* gas-phase ligand-exchange reaction MoBr$_{4}$ + Al(CH$_{3}$)$_{3}$ → Mo(CH$_{3}$)Br$_{3}$ + Al(CH$_{3}$)$_{2}$Br: transition-state theory with Eckart tunneling on r²SCAN-D4//ωB97X-D3(BJ) (ωB97X-V for some structures) (remark: not checked against measurements; in ωB97M-V at 300 °C it's limited by collisions, so only an upper bound; one step's saddle wasn't found in DFT; overstated, as the saddle lies below the reactants) decadic logarithm of the reaction rate constant in cm³ per molecule per second at 100 °C in the high-pressure limit -9.6, decadic logarithm of the reaction rate constant in cm³ per molecule per second at 200 °C in the high-pressure limit -9.6, decadic logarithm of the reaction rate constant in cm³ per molecule per second at 300 °C in the high-pressure limit -9.9, decadic logarithm of the reaction rate constant in cm³ per molecule per second at 400 °C in the high-pressure limit -10.4
* strontium-doped Hf$_{0.5}$Zr$_{0.5}$O$_{2}$ in the polar Pca2_1 phase, Sr on 3.12% of cation sites with compensating V_O on 1.56% of O sites, (111) film at +3% biaxial strain, one quasi-random Zr16Hf15SrO63 cell, uniform polarization reversal with oxygen crossing the cation planes, through Pbcm: LDA (remark: the same calculation in r2SCAN+rVV10 missed its lab check; real films switch at far lower fields) intrinsic coercive field from the maximum slope of the switching path, forward 19.9 MV/cm, intrinsic coercive field from the maximum slope of the switching path, backward 17.6 MV/cm
* GaAs, interstitial Ir atom ($\mathrm{Ir_{i}}$), in its lowest form at each charge: HSE hydrostatic strain-induced shift in formation energy for charge state q = 0 at ΔV/V = -1.5% 124 meV, hydrostatic strain-induced shift in formation energy for charge state q = 0 at ΔV/V = +1.5% -120 meV, ΔE$_{f}$ at -2% biaxial strain in the (001) plane, lowest-energy defect orientation, q = 0 97 meV, ΔE$_{f}$ at +2% biaxial strain in the (001) plane, lowest-energy defect orientation, q = 0 -250 meV, E$_{form}$(ε = -1%) − E$_{form}$(ε = 0), uniaxial σ ∥ [110], q = 0, lowest-energy orientation 16 meV, E$_{form}$(ε = +1%) − E$_{form}$(ε = 0), uniaxial σ ∥ [110], q = 0, lowest-energy orientation -74 meV
* bare rutile-phase TiO$_{2}$ (110) substrate, C atom (in CH3; bonded to 3 H, and to Ti of the surface) of the adsorbed product of the step AlMe3 → AlMe2* + Me*, coverage 0.87 per nm²: PBEsol ΔSCF on r²SCAN+rVV10 geometries (remark: its lab check passed, but had no case like this; the product may have lower forms) C 1s core-level binding energy (CLBE, from the surface's pre-adsorption vacuum level, aligned to one measured peak) 288.36 eV
* tetragonal (P42/nmc) ZrO2 with Mg on 6.25% of the cation sites and Mo on 6.25% of the cation sites, stress-free, one quasi-random Zr28Mg2Mo2O64 cell: r²SCAN+rVV10 (remark: this method missed its lab check) total energy difference with respect to the polar Pca2_1 polymorph -0.1 meV per formula unit
* O vacancy with added 2 H near the interface of Al-doped HfO2/SiO2 on Si(001), 0.5 Å into the amorphous SiO2 from interface 2, the first interface of SiO2 with HfO2: HISS (remark: one site in one model; includes a wider rearrangement of the stack; the passivant doesn't stay bonded at the defect; not checked against measurements) −ΔE for the capture of 2 free H atoms, with q = +2 before and after capture 4.67 eV
* wurtzite GaN in P63mc, In on Ga's site next to Mg on Ga's site, charge 0, spin 1/2, about C1 symmetry, nucleus: Ga with 4 N at 1.92 to 1.95 Å, 5.05 Å from the atom with the most spin: r²SCAN on HSE06 geometries (remark: may not be the lowest state of this charge; the cell is far too small for this state; sensitive to the k-mesh) ⁶⁹Ga quadrupolar coupling constant C$_{Q}$ -8.85 MHz, integrated spin magnetization in the atom's Voronoi volume -0.001 electrons
* diffusion of the pair of substitutional B and a vacancy on Si sites in bulk MnP-type NiSi: r²SCAN (remark: not checked against measurements) activation barrier for migration 0.87 eV
* diamond cubic Si in Fd-3m, Ir on Si's site, net spin 1 μB at charge 0 and 0 μB at charge -1: HISS (remark: such values missed their lab check) energy released on relaxing charge state 0 from the equilibrium geometry of charge state -1 to its own 0.16 eV, HR factor, q = 0, starting at the q = -1 geometry 9.3, effective harmonic phonon energy of the q = 0 potential energy curve in the 0/-1 configuration coordinate diagram 18 meV, energy released on relaxing charge state -1 from the equilibrium geometry of charge state 0 to its own 0.18 eV, HR factor, q = -1, starting at the q = 0 geometry 9.7, effective harmonic phonon energy of the q = -1 potential energy curve in the 0/-1 configuration coordinate diagram 19 meV
* fluorinated ($\bar{1}$11) facet of m-HfO$_{2}$ carrying 18.3 F per nm², recoil ejection of O from the surface, kick along the outward normal to the O atom, which has 3 O-Hf bonds to the surface and lies 1.84 Å below the highest atom, 1.31 nm² cell at 0 K: r²SCAN molecular dynamics (remark: not checked against measurements) critical recoil energy 11.1 eV, threshold recoil energy divided by the unrelaxed removal energy 1.12
* In/V-substituted TiO$_{2}$ with the α-PbO$_{2}$ crystal structure (1 Ti-site In and 1 Ti-site V per 16 f.u.), lowest arrangement found, stress-free: GGA-PBEsol (remark: the same calculation in r2SCAN+rVV10 missed its lab check; these methods wrongly put other TiO2 phases below rutile; the α-PbO2-type cell's phonons weren't tested) total energy with respect to the rutile phase -31.9 meV per formula unit
* (101) face of alpha-cristobalite SiO$_{2}$ carrying 4.9 hydroxyls per square nanometre as single silanols, C atom (in C7H9O3Ru; bonded to H, 2 C and Ru; one of 2 alike) of the adsorbed product of the step O-Ru(EtCp)* + O3 → O-Ru(EtCpO3)* (earlier: Ru(EtCp)(dmpd) binds at O-H and loses dmpd as Hdmpd; dmpd = 2,4-dimethylpentadienyl), coverage 0.61 per nm²: r²SCAN on r²SCAN+rVV10 geometries (remark: the product may have lower forms) Q$_{Bader}$ of C (ground state) -0.12 e, Q$_{Bader}$ of C (final state, incl. core-hole charge) -1.16 e, gain in QTAIM electron population of the adsorbate due to the core hole (exaggerates the charge transfer) 0.19, range of initial-state C 1s core-level shifts among like atoms (max − min) 0.14 eV
* silver adatom on rhodium (111): transition-state theory on PBEsol (remark: the same calculation in r2SCAN+rVV10 missed its lab check on barriers) k$_{hop}$ per path along the easiest direction (T = 25 °C) 3.6e+10 s⁻¹
* amorphous ZrO$_{2}$ on an amorphous Al$_{2}$O$_{3}$ substrate, O atom (bonded to 1 Al at 1.75 Å and 2 Zr at 2.09 to 2.13 Å; 2.3 Å from the defect's centre; 0.4 Å into the amorphous Al2O3 from the interface) at an O vacancy (charge 0; 2.0 Å into the amorphous Al2O3 from the interface) in a stack: PBEsol ΔSCF on HSE06 geometries (remark: atoms' shifts narrowly missed their lab check; one small model of the interface) O 1s core-level shift relative to the same atom in the defect-free structure 0.16 eV, initial-state term of ΔE$_{B}$(O 1s) relative to the same atom in the defect-free model 0.23 eV, final-state contribution to the O 1s core-level shift relative to the same atom without the defect -0.07 eV
* reaction HfCp2Cl2* → HfCp2Cl* + Cl* on Hf/N-terminated HfN(100): harmonic transition-state theory on r²SCAN+rVV10//rev-vdW-DF2 (remark: the same calculation in rev-vdW-DF2 missed its lab check on barriers; the saddle has no imaginary mode on a rigid slab) log10(k$_{f}$/s⁻¹) at 200 °C 6.7, log10(k$_{f}$/s⁻¹) at 300 °C 7.7, log10(k$_{f}$/s⁻¹) at 400 °C 8.3, log10 of the reverse rate coefficient in s⁻¹ per surface site at 300 °C, for unit coverages of the reacting species -4.5, log10 of the reactive sticking coefficient at 300 °C 0.0
* monoclinic ZrO$_{2}$, Ga–Ga complex ($\mathrm{Ga_{Zr}}$–$\mathrm{Ga_{Zr}}$), charge -1, spin 1/2, about C1 symmetry, nucleus: O with 4 Zr at 2.15 to 2.29 Å, 2.85 Å from the atom with the most spin: r²SCAN on HSE06 geometries (remark: this charge is never the stable one) electric quadrupole interaction constant eQV_zz/h of O-17 0.65 MHz, integrated spin magnetization in the atom's Voronoi volume 0.016 electrons